Calculated properties

## Ca8Gd15MnO32 (C2/m)
r2SCAN results
G: 45 GPa
Young's modulus: 118 GPa

## Cr₆FeMn₅N₁₂ (Cmmm, orthorhombic)
r2SCAN results
G: 166 GPa
Young's modulus: 408 GPa

## CuMg11Ni12O24 (C2/m)
r²SCAN+U results
G: 103 GPa
Young's modulus: 261 GPa

## SrGe₂B₂O₈ (Pnma, orthorhombic)
r2SCAN results
G: 53 GPa
Young's modulus: 133 GPa

## MnHPO₃·H₂O (Cc, monoclinic)
r²SCAN+U+rVV10 results
G: 12 GPa
Young's modulus: 31 GPa

## CsAs₂S₃ (Pmmn, orthorhombic)
r2SCAN results
G: 2 GPa
Young's modulus: 7 GPa

## MoNb₂B₂ (P4/mbm, tetragonal)
r2SCAN results
G: 197 GPa
Young's modulus: 477 GPa

## FrLiAl4Sb2Te4 (I-4m2)
r²SCAN+D4 results
G: 19 GPa
Young's modulus: 49 GPa

## rock-salt PaAs
PBEsol results
G: 57 GPa
Young's modulus: 148 GPa

## Zn₂Li₇P (R3m, rhombohedral)
PBEsol results
G: 21 GPa
Young's modulus: 53 GPa

## CoLuC (P4₂/mmc, tetragonal)
r2SCAN results
G: 73 GPa
Young's modulus: 187 GPa

## K₂S (potassium sulphide) (Amm2, orthorhombic)
r²SCAN+rVV10 results
G: 11 GPa
Young's modulus: 28 GPa

## ZnThAsN (R-3m, rhombohedral)
r²SCAN+rVV10 results
G: 53 GPa
Young's modulus: 138 GPa

## Al₁₃Ta₂Hf₂NaSi (P4/nmm, tetragonal)
r2SCAN results
G: 84 GPa
Young's modulus: 196 GPa

## Pd₂YP₂ (I4/mmm, tetragonal)
r2SCAN results
G: 57 GPa
Young's modulus: 151 GPa

## CdCa₂O₃ (Immm, orthorhombic)
r²SCAN+rVV10 results
G: 72 GPa
Young's modulus: 181 GPa

## tetragonal dimolybdenum nitride
r2SCAN results
G: 94 GPa
Young's modulus: 257 GPa
experiment: Mo2N (fcc, Fm-3m): Young's modulus = 401 GPa (film, nanoindentation)

## Cu₄Na₃O₈ (P-1, triclinic)
r2SCAN results
G: 33 GPa
Young's modulus: 82 GPa

## Al₂Ba₂Si₂O₈Te (R-3, rhombohedral)
r2SCAN results
G: 28 GPa
Young's modulus: 72 GPa

## Ir₂Ga₃Y₃O₁₂ (Ia-3d, cubic)
r2SCAN results
G: 61 GPa
Young's modulus: 164 GPa

## BiSnSbTe (R3m, rhombohedral)
r²SCAN+rVV10 results
G: 23 GPa
Young's modulus: 58 GPa

## Al₈Lu₃Tm (R3m, rhombohedral)
PBEsol results
G: 68 GPa
Young's modulus: 162 GPa

## Ta₃FeCa₃RbO₁₃ (P2₁, monoclinic)
r2SCAN results
G: 35 GPa
Young's modulus: 94 GPa

## NdAlO₃ (neodymium aluminate) (R-3c, rhombohedral)
r2SCAN results
G: 128 GPa
Young's modulus: 317 GPa